DFT results

conversion of adsorbed C5H4Et and one O adatom into the adsorbates cyclo[C(CHCH₃)CHCHCHCH] and OH on Mo(110); r2SCAN+rVV10//rev-vdW-DF2 (remark: the same calculation in rev-vdW-DF2 missed its lab check); reaction barrier referenced to the separately adsorbed reactants: 1.13 eV
amorphous indium gallium oxide with an atomic In:Ga ratio of 1:2, In atom (neighbours O at 2.07, 2.09, 2.10 and 2.14 Å; H at 1.93 Å; nearest metal Ga at 3.22 Å; 1.93 Å from the defect) at an O vacancy holding one H (charge 0; as H on metal; the missing O was bonded to 2 In and 1 Ga; nearest metals In at 1.8 Å, Ga at 1.9 Å, In at 2.4 Å, Ga at 3.2 Å and Ga at 3.3 Å); r2SCAN (remark: not checked against measurements; a learned potential made the glass; it may ionize in a larger cell; this method's Ga and In couplings were 30 to 70% too small in two measured radicals; the isotropic part lacks core polarization; this form is never the stable one in HSE06); isotropic ¹¹⁵In HFCC: 1061 MHz; ¹¹⁵In A-tensor principal value (smallest by absolute value): 1024 MHz; principal value of A(¹¹⁵In) with the second-largest magnitude: 1029 MHz; ¹¹⁵In hyperfine interaction along the principal axis of strongest coupling: 1130 MHz
tetragonal (P4mm) KNbO₃(001) sandwiched between LaO-terminated LaNiO₃(001) electrodes under short-circuit conditions, thickness 17 cation planes, terminated by NbO₂, LaNiO₃ in the cubic perovskite structure strained to match the ferroelectric, abrupt junctions, single-domain state; r2SCAN+rVV10 (remark: the same calculation in HSE06 missed its lab check; sensitive to the k-mesh; carriers spilled into the film in r2SCAN+rVV10, so barriers and fields reflect a pinned band edge, not the interface; rough, as the potential in the film isn't linear); n-type SBH (polarization away from the interface): -0.34 eV; electron SBH at the interface on the head side of the polarization vector: -0.36 eV; hole SBH at the interface on the tail side of the polarization vector: 2.31 eV; EF − EV at the interface that the polarisation points towards: 2.33 eV
4H-SiC in P63mc, B on C's site next to interstitial C, 4H polytype, charge -1, Cs symmetry, local vibrational mode: the 3rd highest of 3 found about its light atoms, in a phonon gap; r2SCAN (remark: its lab check passed, but had no case like this); harmonic isotopic shift Δν relative to ¹²C on ¹³C labeling of the defect's C atom: -6.4 1/cm
amorphous In-Zn oxide (In:Zn = 1:5), O atom (bonded to 4 Zn; 2.97 Å from the defect) at an O vacancy holding one H (charge +1; as H on metal; the missing O was bonded to 4 Zn; nearest metals Zn at 1.8 Å, Zn at 1.8 Å, Zn at 2.4 Å, Zn at 2.9 Å and Zn at 3.1 Å); r2SCAN (remark: not checked against measurements; a learned potential made the glass; without the cell's charged background, about 0.2 eV higher per unit of positive charge; with the core hole its sign may differ); O 1s binding energy shift in the initial-state approximation, relative to the O mean in the pristine film: 0.14 eV; initial-state contribution to the O 1s binding energy shift, referenced to the same atom with no defect present: 0.12 eV
free-standing Hf₀.₅Zr₀.₅O₂ slab (parent phase: monoclinic P21/c, orientation: (010), cation layers: 6), Hf/Zr/Hf/Zr plane sequence, 1 substitutional NH on O sites per side per 27 Å² cell; r2SCAN+rVV10 (remark: not checked against measurements); specific surface energy (mean of both faces, relative to the crystal and free NH3 and H2O at 0 K): 2.37 J m-2; E − E_ref (ref.: bulk monoclinic P21/c with isolated NH₃ and H₂O at 0 K): 653.7 meV per cation; energy of reaction of the bare film with NH₃ to release H₂O, per O replaced by NH (exothermic if negative): 1.124 eV
a-TiO₂, one H2O molecule; transition-state theory on r2SCAN on r2SCAN+rVV10 geometries (remark: not checked against measurements; a learned potential made the glass; for the intact gas, which may also react with the glass; uncertain by an order of magnitude or more; a real film may be far more permeable; in some cells the gas reacts beyond the saddle, or a lower path may be missing, or the gas only turns or shifts at the saddle); log10 of the permeation coefficient in mol/(m·s·Pa) (low-pressure limit, 200 °C, median of 5 cells): -35.0; log10 of the permeation coefficient in mol/(m·s·Pa) (low-pressure limit, 400 °C, median of 5 cells): -29.4
first intermediate in the aqueous cleavage of the Si-Sn bond of SiH3-SnH3 (a cluster model of SiGeSn) by F⁻, 3 further explicit waters, etchant at 1 mol/L, associative path; at this point: adduct; B3LYP-D4/C-PCM; Si–Sn distance to the leaving group: 3.044 Å; interatomic distance between Si and F in the new bond: 1.733 Å; angle between the newly bound group and the leaving group at the reaction center: 180 °
CH₃N(C)CCHN(CH₂)CH₂ on Ni-terminated δ-Ni₂Si(100), axes b < a < c; optB88-vdW//rev-vdW-DF2 (remark: the same calculation in rev-vdW-DF2 missed its lab check); E_f [CH₄(g)/NH₃(g)/H₂(g) reference]: 8.18 eV
reaction IrCp(CO)2(g) + 10 HCOOH(g) → Ir(s) + 17 CO(g) + 15/2 H2(g) + 5 H2O(g); rev-vdW-DF2 (remark: this method missed its lab check, putting depositions too far uphill); reaction energy without zero-point or thermal corrections: 16.77 eV; free energy change of the reaction at 200 °C, 1 bar of each gas: 1.76 eV; free energy change of the reaction at 300 °C, 1 bar of each gas: -0.86 eV; free energy change of the reaction at 400 °C, 1 bar of each gas: -3.48 eV
a free-standing (001) film of 6 cation layers cut from polar orthorhombic (Pca21) HfO2, polar axis c, with 3 H2O taken up on each face per 26 Å² cell, faces named by its polarization as cut; one-shot HSE06 on r2SCAN+rVV10 orbitals and geometries (remark: the same calculation in r2SCAN+rVV10 missed its lab check; the film left that phase as it relaxed, and what it became depends on the search; rough, as the bare film leaves this phase); binding energy per adsorbed H₂O relative to the pristine film (negative for favorable binding): -0.892 eV
the gas-phase reaction AlH2 → AlH + H; CCSD(T)//PBE0-D3(BJ) (remark: not checked against measurements); ΔH_diss(298 K) of the bond: 200.2 kJ/mol
Ba4Bi3 in I-43d, r2SCAN structure; r2SCAN + Boltzmann transport with a constant mean free path (remark: not checked against measurements; without dispersion, so weakly bound layers or chains may lie too far apart); transverse Lorentz-force magnetoresistance Δρ/ρ (mean over three axes, B × MFP = 100 T nm): 1.4 %; transverse Lorentz-force magnetoresistance Δρ/ρ (mean over three axes, B × MFP = 1000 T nm): 26 %; orbital Δρ∥/ρ0 averaged over three axes at Bℓ = 100 T·nm: 0.73 %; orbital Δρ∥/ρ0 averaged over three axes at Bℓ = 1000 T·nm: 8.0 %
SiHN(CH₃)₂* → N(CH₃)₂* + SiH* over the Si-terminated (011) facet of IrSi (b < a < c); RPBE//rev-vdW-DF2 (remark: not checked against measurements); reaction energy at infinite separation of the adsorbed species: 0.34 eV
the bcc W(110) / 7 B atoms per nm² / bcc W(110) junction, listed from the bottom up, close-packed rows parallel; r2SCAN + Landauer transport (remark: this method missed its lab check on sharp joins of pure metals; an idealized interface); specific resistance: 0.498 fΩ m²; mean electron reflectivity: 28.5 %; ballistic Landauer conductance per unit area: 0.5724 ×10¹⁵ S/m²
gas-phase reaction TiF2(OH)2 → TiF2(OH) + OH; PBE0-D3(BJ) (remark: not checked against measurements); ΔH_diss(298 K) of the bond: 431.0 kJ/mol; molar reaction entropy Δ_rS_m at 298 K and 1 bar: 149 J/(mol K)